## monoclinic Ti3Cu4Ga2 (space group C2/m)
r2SCAN results
elastic constant (C46): -21.0 GPa

## HfB12 (space group Fm-3m)
r2SCAN results
elastic constant (C11): 444 GPa
elastic constant (C12): 141 GPa
elastic constant (C44): 266 GPa

## orthorhombic Zr2Zn3Sn (space group Fmmm)
r2SCAN results
mean Bader charge (Zr): 1.27 e
mean Bader charge (Zn): -0.51 e
mean Bader charge (Sn): -1.00 e

## C12H30O24Sm2 (space group P-1)
r2SCAN+rVV10 shifted to the HSE06 gap results
refractive index at 589 nm (at 29° from b): 1.54
refractive index at 589 nm (at 41° from c): 1.59
refractive index at 589 nm (at 37° from a): 1.70